Simulation summary

| compound | space group | system | theory | remark | electric quadrupole interaction constant eQV_zz/h of O-17 [MHz] | net unpaired spin inside the atomic Voronoi polyhedron [electrons] |
|---|---|---|---|---|---|---|
| sapphire (aluminum oxide) | - | substitutional Mn impurity at the Al site, charge 0, spin 2, about C1 symmetry, nucleus: O with 3 Al at 1.83 to 1.96 Å and 1 Mn at 2.08 Å, 2.08 Å from the atom with the most spin | r2SCAN on HSE06 geometries | - | 2.15 | 0.056 |
| monoclinic HfO2 | P21/c | Sn on Hf's site next to W on Hf's site, charge -1, spin 1/2, about C1 symmetry, nucleus: O with 2 Hf at 2.01 to 2.10 Å and 1 Sn at 2.06 Å, 4.61 Å from the atom with the most spin | r2SCAN on HSE06 geometries | this charge is never the stable one; may be spin-contaminated | -1.81 | -0.047 |